{"formula": "amorphous indium gallium oxide with an atomic In:Ga ratio of 2:1", "case": "In atom (bonded to 6 O; 3.42 Å from the defect) at interstitial H (charge -1; as a hydroxyl; nearest metals In at 2.5 Å, Ga at 2.6 Å, In at 2.6 Å, In at 2.7 Å and In at 3.3 Å)", "xc": "HSE06 on r²SCAN geometries", "remark": "such values missed their lab check, which had only other elements; a learned potential made the glass; metals trap two of the electrons, and in HSE06 such forms are almost never as stable as charge +1", "¹¹⁵In C_Q [MHz]": -154}
{"formula": "amorphous In-Ga-Zn oxide (In:Ga:Zn = 4:1:1)", "case": "In atom (bonded to 6 O; 3.23 Å from the defect) at an O vacancy with one H 3.7 Å away (charge -1; as H on metal; the missing O was bonded to 4 In; the metals nearest to the vacant site are Ga at 1.7 Å, In at 1.7 Å, In at 1.8 Å, In at 3.2 Å and Zn at 3.6 Å)", "xc": "HSE06 on r²SCAN geometries", "remark": "such values missed their lab check, which had only other elements; a learned potential made the glass; it may ionize in a larger cell; metals trap two of the electrons, and in HSE06 such forms are almost never as stable as charge +1", "¹¹⁵In C_Q [MHz]": -194}
{"formula": "a-InGaZnO (In:Ga:Zn = 3:1:1)", "case": "In atom (bonded to 7 O; to 6 O without the defect; 3.92 Å from the defect) at an O vacancy holding two H (charge +2; as one H on metal and a hydroxyl; the missing O was bonded to 1 In and 2 Ga; nearest metals Ga at 1.9 Å, Ga at 2.2 Å, In at 2.8 Å, In at 3.4 Å and In at 3.5 Å)", "xc": "HSE06 on r²SCAN geometries", "remark": "such values missed their lab check, which had only other elements; a learned potential made the glass", "¹¹⁵In C_Q [MHz]": -249}
{"formula": "amorphous indium zinc oxide with an atomic In:Zn ratio of 1:1", "case": "In atom (bonded to 6 O; 3.75 Å from the defect) at an O vacancy holding one H (charge +1; as H on metal; the missing O was bonded to 2 In and 2 Zn; nearest metals Zn at 1.9 Å, In at 2.1 Å, Zn at 2.6 Å, In at 3.0 Å and In at 3.6 Å)", "xc": "HSE06 on r²SCAN geometries", "remark": "such values missed their lab check, which had only other elements; a learned potential made the glass", "¹¹⁵In C_Q [MHz]": 158}
{"formula": "a-InGaZnO (In:Ga:Zn = 5:1:6)", "case": "In atom (bonded to 6 O at 2.11 to 2.19 Å), non-defective cell, melt-quench realization 7", "xc": "r²SCAN with semicore states", "remark": "such values missed their lab check, which had only other elements; a learned potential made the glass", "¹¹⁵In C_Q [MHz]": 90}
{"formula": "amorphous indium zinc oxide with an atomic In:Zn ratio of 2:1", "case": "In atom (bonded to 5 O; 3.74 Å from the defect) at interstitial H (charge -1; as H on metal; nearest metals Zn at 1.9 Å, In at 2.0 Å, Zn at 2.1 Å, Zn at 2.8 Å and In at 3.3 Å)", "xc": "DFT (r2SCAN)", "remark": "such values missed their lab check, which had only other elements; a learned potential made the glass; usually not the lowest form at this charge", "¹¹⁵In C_Q [MHz]": 286, "EFG asymmetry parameter η": 0.49}
{"formula": "amorphous In-Ga-Zn oxide (In:Ga:Zn = 3:2:1)", "case": "In atom (neighbours O at 2.13, 2.13, 2.14, 2.16, 2.17 and 2.35 Å; nearest metal Ga at 2.98 Å; 2.5 Å from the defect) at interstitial H (charge +1; as a hydroxyl; nearest metals In at 2.5 Å, In at 2.5 Å, In at 2.6 Å, In at 3.1 Å and Ga at 3.3 Å)", "xc": "HSE06 on r²SCAN geometries", "remark": "such values missed their lab check, which had only other elements; a learned potential made the glass", "¹¹⁵In C_Q [MHz]": 192, "EFG asymmetry parameter η": 0.25}
{"formula": "amorphous In-Ga oxide (In:Ga = 1:2)", "case": "In atom (bonded to 5 O; 3.43 Å from the defect) at interstitial H (charge +1; as a hydroxyl; nearest metals Ga at 2.3 Å, Ga at 2.7 Å, In at 2.7 Å, Ga at 2.8 Å and Ga at 2.9 Å)", "xc": "LAK on r²SCAN geometries", "remark": "such values missed their lab check, which had only other elements; a learned potential made the glass; includes a lasting rearrangement of the glass", "¹¹⁵In C_Q [MHz]": 173}
{"formula": "a-InGaZnO (In:Ga:Zn = 10:1:1)", "case": "In atom (bonded to 6 O; 3.67 Å from the defect) at an O vacancy (charge +2; the missing O was bonded to 4 In; nearest metals In at 2.0 Å, In at 2.2 Å, In at 2.3 Å, In at 2.3 Å and Ga at 3.4 Å)", "xc": "LAK on r²SCAN geometries", "remark": "such values missed their lab check, which had only other elements; a learned potential made the glass", "¹¹⁵In C_Q [MHz]": 149}
{"formula": "amorphous In-Zn oxide (In:Zn = 1:3)", "case": "In atom (with a share of the trapped electrons; neighbours O at 2.19, 2.21, 2.24 and 2.36 Å; H at 2.32 Å; nearest metal In at 2.88 Å; 2.06 Å from the defect) at an O vacancy holding one H (charge -1; as H on metal; the missing O was bonded to 2 In and 1 Zn; nearest metals Zn at 1.9 Å, In at 2.1 Å, In at 2.2 Å, Zn at 2.6 Å and Zn at 2.9 Å)", "xc": "DFT (r2SCAN)", "remark": "such values missed their lab check, which had only other elements; a learned potential made the glass; it may ionize in a larger cell; metals trap two of the electrons, and in HSE06 such forms are almost never as stable as charge +1", "¹¹⁵In C_Q [MHz]": 232, "EFG asymmetry parameter η": 0.26}
{"formula": "amorphous indium zinc oxide with an atomic In:Zn ratio of 1:2", "case": "In atom (bonded to 5 O; to 6 O without the defect; 2.88 Å from the defect) at interstitial H (charge -1; as a hydroxyl; nearest metals Zn at 2.2 Å, Zn at 2.5 Å, Zn at 2.6 Å, In at 2.8 Å and In at 2.9 Å)", "xc": "DFT (r2SCAN)", "remark": "such values missed their lab check, which had only other elements; a learned potential made the glass; it may ionize in a larger cell; metals trap two of the electrons, and in HSE06 such forms are almost never as stable as charge +1", "¹¹⁵In C_Q [MHz]": -232, "EFG asymmetry parameter η": 0.40}
{"formula": "a-InGaZnO (In:Ga:Zn = 2:1:3)", "case": "In atom (with a share of the trapped electrons; neighbours O at 2.06, 2.09, 2.14 and 2.24 Å; nearest metal Zn at 3.13 Å; 2.09 Å from the defect) at an O vacancy (charge 0; the missing O was bonded to 3 In and 1 Zn; nearest metals Zn at 1.9 Å, In at 1.9 Å, In at 2.1 Å, In at 2.3 Å and Ga at 3.3 Å)", "xc": "HSE06 on r²SCAN geometries", "remark": "such values missed their lab check, which had only other elements; a learned potential made the glass; the sign means little, as η is near 1", "¹¹⁵In C_Q [MHz]": 166, "EFG asymmetry parameter η": 0.90}
{"formula": "amorphous indium gallium oxide with an atomic In:Ga ratio of 3:1", "case": "In atom (bonded to 6 O; 2.94 Å from the defect) at an O vacancy (charge +2; the missing O was bonded to 2 In and 1 Ga; nearest metals Ga at 2.3 Å, In at 2.5 Å, In at 2.5 Å, Ga at 2.6 Å and In at 2.9 Å)", "xc": "DFT (r2SCAN)", "remark": "such values missed their lab check, which had only other elements; a learned potential made the glass", "¹¹⁵In C_Q [MHz]": 234, "EFG asymmetry parameter η": 0.60}
{"formula": "amorphous indium zinc oxide with an atomic In:Zn ratio of 5:1", "case": "In atom (neighbours O at 2.03, 2.06, 2.12, 2.23 and 2.40 Å; nearest metal In at 3.27 Å; 2.74 Å from the defect) at interstitial H (charge +1; as a hydroxyl; nearest metals In at 2.5 Å, In at 2.6 Å, In at 2.7 Å, In at 2.8 Å and In at 3.2 Å)", "xc": "LAK on r²SCAN geometries", "remark": "such values missed their lab check, which had only other elements; a learned potential made the glass", "¹¹⁵In C_Q [MHz]": -323, "EFG asymmetry parameter η": 0.48}
{"formula": "amorphous indium gallium oxide with an atomic In:Ga ratio of 1:5", "case": "In atom (bonded to 6 O at 2.16 to 2.25 Å), non-defective cell, melt-quench realization 4", "xc": "LAK on r²SCAN geometries", "remark": "such values missed their lab check, which had only other elements; a learned potential made the glass", "¹¹⁵In C_Q [MHz]": -117}
{"formula": "amorphous InGaZnO4", "case": "In atom (bonded to 6 O; 3.49 Å from the defect) at an O vacancy holding one H (charge -1; as H on metal; the missing O was bonded to 2 In, 1 Ga and 1 Zn; nearest metals In at 1.8 Å, Zn at 1.9 Å, Ga at 2.3 Å, In at 2.6 Å and Zn at 3.0 Å)", "xc": "DFT (r2SCAN)", "remark": "such values missed their lab check, which had only other elements; a learned potential made the glass; it may ionize in a larger cell; metals trap two of the electrons, and in HSE06 such forms are almost never as stable as charge +1", "¹¹⁵In C_Q [MHz]": -235, "EFG asymmetry parameter η": 0.43}
{"formula": "a-InGaZnO (In:Ga:Zn = 2:3:1)", "case": "In atom (bonded to 5 O; 3.87 Å from the defect) at an O vacancy holding one H (charge -1; as H on metal; the missing O was bonded to 2 In, 1 Ga and 1 Zn; nearest metals In at 2.1 Å, Zn at 2.1 Å, Ga at 2.3 Å, In at 2.9 Å and Ga at 3.4 Å)", "xc": "DFT (r2SCAN)", "remark": "such values missed their lab check, which had only other elements; a learned potential made the glass; it may ionize in a larger cell; metals trap two of the electrons, and in HSE06 such forms are almost never as stable as charge +1", "¹¹⁵In C_Q [MHz]": 194, "EFG asymmetry parameter η": 0.27}
{"formula": "a-InGaZnO (In:Ga:Zn = 1:2:1)", "case": "In atom (bonded to 5 O; 3.96 Å from the defect) at an O vacancy with one H 3.9 Å away (charge -1; as H on metal; the missing O was bonded to 2 Ga and 1 Zn; the metals nearest to the vacant site are Ga at 1.3 Å, Ga at 2.1 Å, In at 2.1 Å, Ga at 3.3 Å and Ga at 3.4 Å)", "xc": "DFT (r2SCAN)", "remark": "such values missed their lab check, which had only other elements; a learned potential made the glass; metals trap two of the electrons, and in HSE06 such forms are almost never as stable as charge +1", "¹¹⁵In C_Q [MHz]": 293, "EFG asymmetry parameter η": 0.16}
{"formula": "a-InGaZnO (In:Ga:Zn = 2:1:2)", "case": "In atom (bonded to 6 O; 3.71 Å from the defect) at interstitial H (charge -1; as a hydroxyl; nearest metals In at 2.7 Å, Zn at 2.7 Å, Zn at 2.7 Å, Ga at 2.9 Å and Zn at 3.0 Å)", "xc": "LAK on r²SCAN geometries", "remark": "such values missed their lab check, which had only other elements; a learned potential made the glass; metals trap two of the electrons, and in HSE06 such forms are almost never as stable as charge +1; includes a lasting rearrangement of the glass", "¹¹⁵In C_Q [MHz]": 156}
{"formula": "amorphous In-Ga-Zn oxide (In:Ga:Zn = 5:1:3)", "case": "In atom (with a share of the trapped electrons; neighbours O at 2.16, 2.23, 2.24, 2.25 and 2.52 Å; nearest metal Zn at 2.75 Å; 2.0 Å from the defect) at an O vacancy (charge 0; the missing O was bonded to 3 In and 1 Zn; nearest metals Zn at 1.7 Å, In at 2.0 Å, In at 2.2 Å, In at 2.8 Å and Zn at 3.0 Å)", "xc": "DFT (r2SCAN)", "remark": "such values missed their lab check, which had only other elements; a learned potential made the glass; it may ionize in a larger cell; the sign means little, as η is near 1", "¹¹⁵In C_Q [MHz]": 169, "EFG asymmetry parameter η": 0.91}
{"formula": "amorphous indium gallium oxide with an atomic In:Ga ratio of 1:1", "case": "In atom (bonded to 5 O; to 6 O without the defect; 2.27 Å from the defect) at an O vacancy (charge +2; the missing O was bonded to 2 In and 1 Ga; nearest metals In at 1.9 Å, In at 2.3 Å, Ga at 2.6 Å, Ga at 3.1 Å and In at 3.2 Å)", "xc": "DFT (r2SCAN)", "remark": "such values missed their lab check, which had only other elements; a learned potential made the glass", "¹¹⁵In C_Q [MHz]": -293, "EFG asymmetry parameter η": 0.45}
{"formula": "amorphous In2O3", "case": "In atom (bonded to 5 O; 3.98 Å from the defect) at an O vacancy with one H 2.8 Å away (charge -1; as H on metal; the missing O was bonded to 4 In; the metals nearest to the vacant site are In at 1.8 Å, In at 2.1 Å, In at 2.1 Å, In at 2.6 Å and In at 3.7 Å)", "xc": "LAK on r²SCAN geometries", "remark": "such values missed their lab check, which had only other elements; a learned potential made the glass; it may ionize in a larger cell; metals trap two of the electrons, and in HSE06 such forms are almost never as stable as charge +1", "¹¹⁵In C_Q [MHz]": 126}
{"formula": "a-InGaZnO (In:Ga:Zn = 1:3:2)", "case": "In atom (bonded to 6 O; 2.78 Å from the defect) at an O vacancy (charge +2; the missing O was bonded to 1 In, 2 Ga and 1 Zn; nearest metals In at 2.1 Å, Zn at 2.3 Å, Ga at 2.4 Å, Ga at 2.4 Å and In at 2.8 Å)", "xc": "HSE06 on r²SCAN geometries", "remark": "such values missed their lab check, which had only other elements; a learned potential made the glass", "¹¹⁵In C_Q [MHz]": 320}
{"formula": "a-InGaZnO (In:Ga:Zn = 3:1:2)", "case": "In atom (bonded to 5 O and 1 H; to 6 O without the defect; 2.25 Å from the defect) at an O vacancy holding two H (charge +2; as one H on metal and a hydroxyl; the missing O was bonded to 4 In; nearest metals In at 2.1 Å, In at 2.3 Å, In at 2.3 Å, In at 2.6 Å and Ga at 3.5 Å)", "xc": "DFT (r2SCAN)", "remark": "such values missed their lab check, which had only other elements; a learned potential made the glass", "¹¹⁵In C_Q [MHz]": 133, "EFG asymmetry parameter η": 0.42}